Simulation summary

Formula & System & Theory & Remark & Result \\
\hline
germanium substituting for gallium near the interface of amorphous Al2O3 on amorphous InGa3Zn2O8 & within a-InGa3Zn2O8, 0.6 Å beyond interface 1, first shell of 4 O & HSE06 & one site in one model; one charge is only metastable; the glass itself may hold the carrier; this method missed its lab check & transition level above valence band of amorphous InGa3Zn2O8 (+1/-1) 3.51 eV; transition level below conduction band of amorphous InGa3Zn2O8 (+1/-1) -0.65 eV; transition level above valence band of amorphous Al2O3 (+1/-1) 3.26 eV; transition level below conduction band of amorphous Al2O3 (+1/-1) 2.18 eV; transition level above valence band of amorphous InGa3Zn2O8 (0/-1) 2.87 eV; transition level below conduction band of amorphous InGa3Zn2O8 (0/-1) -0.01 eV \\
V_O + N near the interface of a-HfO2 on a-InGa3Zn2O8 & 2.0 Å into the a-HfO2 from interface 1 & r2SCAN & one site in one model; one charge is only metastable; the defect moves or rebonds away from this site; includes a wider rearrangement of the stack; the same calculation in HSE06 missed its lab check & transition level above valence band of amorphous InGa3Zn2O8 (+4/+3) 2.18 eV; transition level above valence band of amorphous InGa3Zn2O8 (+4/-1) 1.84 eV; transition level above valence band of amorphous InGa3Zn2O8 (+3/+2) 2.32 eV \\